Computed values

crystal  space group  system  functional  remark  isotropic ¹⁷O hyperfine coupling a [MHz]  axial ¹⁷O hyperfine coupling b (A∥ = a + 2b) [MHz]
monoclinic HfO2  P21/c  Mg on Hf's site next to Y on Hf's site, charge 0, spin 1/2, about C1 symmetry, nucleus: O with 3 Hf at 2.06 to 2.12 Å, 2.56 Å from the atom with the most spin  r2SCAN on HSE06 geometries  in a test radical the isotropic part was over 25% off the all-electron value  -12.0  -10.7